Calculated properties

The (110) surface of cubic BAs (F-43m) (5.1 Å film) was studied in PET-OMat-S+D3(BJ) (machine-learned potential), where its surface formation energy equals 1.9 J m⁻². Si₈Ge₃C (Pm, No. 6) was studied in PET-MAD-S 1.6 (machine-learned potential), where its heat of formation equals 0.5 eV atom⁻¹. When bulk Ga2O3 (β, C2/m) is measured, the optical gap is 4.7 eV (single crystal, (100) face, UV transmission). a (100)-oriented monoclinic Ga₂O₃ surface (11.8 Å film) was studied in HSE06@PBE, where its calculated energy band gap equals 4.2 eV. Within DFT (PBEsol), the neutral sulfur vacancy (V_S) in wurtzite CdS (P6₃mc, No. 186) (36-atom cell) is found to have a mean radial displacement of the defect's first coordination shell (positive outward) of -0.404 Å and a maximum host-atom displacement of 0.633 Å.